Simulation summary

We ran PBEsol on a neutral Cs vacancy in Cs2HfCl6 in Fm-3m (36-atom cell) and found that its mean outward shift of the defect site's first shell of neighbours is 0.038 Å and its largest shift of a host atom is 0.039 Å.

When a neutral Va_La center in NaLaZr₂O₆ in Imm2, #44 (calculated in a cell of 40 atoms) is calculated with r2SCAN, the mean outward shift of the defect site's first shell of neighbours is 0.452 Å and the largest shift of a host atom is 0.492 Å.

When a neutral Va_Te center in CdMg₃S₃Te in P3m1, #156 (calculated in a cell of 32 atoms) is calculated with r2SCAN, the mean outward shift of the defect site's first shell of neighbours is -0.090 Å and the largest shift of a host atom is 0.948 Å.

We ran r2SCAN on a neutral Va_Zn center in ZnCdTi₂O₆ in R3, #146 (calculated in a cell of 40 atoms) and found that its mean outward shift of the defect site's first shell of neighbours is 0.147 Å and its largest shift of a host atom is 0.169 Å.

We ran r2SCAN on a neutral S vacancy in wurtzite CdS in P63mc (36-atom cell) and found that its mean outward shift of the defect site's first shell of neighbours is -0.389 Å and its largest shift of a host atom is 0.670 Å.

We ran PBEsol on a neutral Va_Cr center in CrMnO₄ in Cmmm, #65 (calculated in a cell of 24 atoms) and found that its mean outward shift of the defect site's first shell of neighbours is 0.123 Å and its largest shift of a host atom is 0.179 Å.

We ran PBEsol on a neutral Va_Sc center (site 3 of 4) in Sc₄In₃N₇ in Cm, #8 (calculated in a cell of 42 atoms) and found that its mean outward shift of the defect site's first shell of neighbours is 0.158 Å and its largest shift of a host atom is 0.173 Å.

When a neutral Si_Sn center in SnSi₇ in P4̄3m, #215 (calculated in a cell of 64 atoms) is calculated with r2SCAN, the mean outward shift of the defect site's first shell of neighbours is -0.165 Å and the largest shift of a host atom is 0.165 Å.

When a neutral Ti_Ta center in TaWTiN₃ in P3, #143 (calculated in a cell of 36 atoms) is calculated with PBEsol, the mean outward shift of the defect site's first shell of neighbours is -0.034 Å and the largest shift of a host atom is 0.035 Å.

We ran PBEsol on a neutral S_Zn center (site 3 of 6) in Zn₆SSe₅ in P1, #1 (calculated in a cell of 24 atoms) and found that its mean outward shift of the defect site's first shell of neighbours is 0.104 Å and its largest shift of a host atom is 0.237 Å.

When a neutral Va_Pd center in PdNiGe in P4/nmm, #129 (calculated in a cell of 24 atoms) is calculated with PBE, the mean outward shift of the defect site's first shell of neighbours is -0.017 Å and the largest shift of a host atom is 0.091 Å.

When a neutral Va_Mg center in MgO (calculated in a cell of 54 atoms) is calculated with PBE, the mean outward shift of the defect site's first shell of neighbours is 0.112 Å and the largest shift of a host atom is 0.112 Å.

When a neutral Co_Ni center in Co₂NiSi₆ in P3̄m1, #164 (calculated in a cell of 36 atoms) is calculated with PBE, the mean outward shift of the defect site's first shell of neighbours is -0.028 Å and the largest shift of a host atom is 0.031 Å.

When a neutral Sn vacancy in SnPt2Se6 in P-3m1 (36-atom cell) is calculated with r2SCAN+D3(BJ), the mean outward shift of the defect site's first shell of neighbours is -0.049 Å and the largest shift of a host atom is 0.258 Å.

We ran r2SCAN on a neutral Va_Si center in ThSi in P6₃/mmc, #194 (calculated in a cell of 32 atoms) and found that its mean outward shift of the defect site's first shell of neighbours is -0.037 Å and its largest shift of a host atom is 0.088 Å.

When a neutral Va_Co center in quaternary Heusler VFeCoAl (calculated in a cell of 32 atoms) is calculated with r2SCAN (remark: doubtful), the mean outward shift of the defect site's first shell of neighbours is -0.062 Å and the largest shift of a host atom is 0.069 Å.

We ran PBE on a neutral Va_Al center (site 1 of 2) in Al₂TaNbN₄O₂ in P1, #1 (calculated in a cell of 30 atoms) and found that its mean outward shift of the defect site's first shell of neighbours is 0.205 Å and its largest shift of a host atom is 0.316 Å.

We ran PBEsol on a neutral In-on-Ga antisite (site 4 of 4) in InGa4Al2Sb7 in Cm (42-atom cell) and found that its mean outward shift of the defect site's first shell of neighbours is 0.128 Å and its largest shift of a host atom is 0.145 Å.

We ran PBEsol on a neutral Va_Si center (site 1 of 5) in SnSi₅ in P3̄m1, #164 (calculated in a cell of 36 atoms) and found that its mean outward shift of the defect site's first shell of neighbours is -0.302 Å and its largest shift of a host atom is 0.646 Å.

We ran PBE+D3(BJ) on a neutral Va_S center (site 2 of 3) in Hf₂TiS₆ in P3̄m1, #164 (calculated in a cell of 36 atoms) and found that its mean outward shift of the defect site's first shell of neighbours is 0.266 Å and its largest shift of a host atom is 0.271 Å.

When a neutral Va_Si center (site 1 of 3) in SnSi₃Ge₄ in I2₁2₁2₁, #24 (calculated in a cell of 32 atoms) is calculated with PBEsol, the mean outward shift of the defect site's first shell of neighbours is -0.284 Å and the largest shift of a host atom is 0.396 Å.

We ran r2SCAN on a neutral Va_S center (next to 3 Mg and 3 Pb) in Mg₂Pb₂SSe₃ in P1, #1 (calculated in a cell of 32 atoms) and found that its mean outward shift of the defect site's first shell of neighbours is 0.089 Å and its largest shift of a host atom is 0.573 Å.

We ran PBE+D3(BJ) on a neutral S vacancy (site 2 of 3) in HfZrS3Se in P3m1 (24-atom cell) and found that its mean outward shift of the defect site's first shell of neighbours is 0.066 Å and its largest shift of a host atom is 0.069 Å.

We ran PBEsol on a neutral Mo_Be center (site 2 of 2) in hexagonal Laves phase Be₂Mo (calculated in a cell of 36 atoms) (remark: doubtful: the result may have an error that comes from the set-up or the analysis) and found that its mean outward shift of the defect site's first shell of neighbours is 0.123 Å.